Simulation summary

Crystal & Symmetry & Theory & V/N [A^3/atom] \\
\hline
PaBa$_3$F$_{10}$ & Cmcm, #63 & r²SCAN & 17 \\